DFT results

Calculations on LaGaSnGe (No. 47) with r2SCAN yield an electrons per atom (filled shells, Ga 4p) of 1.7, a band centre from the Fermi level (filled shells, Ga 4p) of -2.91 eV, an electrons per atom (filled shells, Sn 5s) of 1.4, a band centre from the Fermi level (filled shells, Sn 5s) of -7.02 eV, an electrons per atom (filled shells, Sn 5p) of 2.3 and a band centre from the Fermi level (filled shells, Sn 5p) of -2.76 eV. Calculations on La₂Au₄Zn₃Ge (No. 115) with r2SCAN yield an interband ε2 (3 eV) of 7.1 and an interband ε2 (5 eV) of 7.5. Calculations on Y₂Rh₄Ga₃Al (No. 115) with r2SCAN yield a volume of 17.7 Å³ per atom. With r2SCAN, we obtain for Y₂Mn₂GeSiC (No. 8) a bulk modulus of 97 GPa. With r2SCAN, we obtain for CuAuSi (No. 69) a reflectance (450 nm) of 58 %, a reflectance (550 nm) of 61 %, a reflectance (633 nm) of 60 % and a reflectance (650 nm) of 61 %. With r2SCAN, we obtain for In₂Ga₃ (No. 166) a states at the Fermi level of 0.35 per eV per atom. Calculations on MgHf₂Ga₉ (No. 123) with r2SCAN yield a states at the Fermi level of 0.39 per eV per atom. With r2SCAN, we obtain for UIrPt4 (F-43m) a magnetic moment of 0.04 μB per atom. With r2SCAN, we obtain for Ca₃Pd₂P₃ (No. 63) an interband ε2 (3 eV) of 12 and an interband ε2 (5 eV) of 6.6. With r2SCAN, we obtain for AgAu₄Ge (No. 38) a permittivity at 633 nm (ε1) of -18 and a permittivity at 633 nm (ε2) of 16. With r2SCAN, we obtain for TiRhP (Pnma) a permittivity at 633 nm (ε1) of 6.3 and a permittivity at 633 nm (ε2) of 25. With r2SCAN, we obtain for Yb₂Co₁₂P₇ (No. 174) a states at Fermi level with spin-orbit coupling of 0.76 per eV per atom.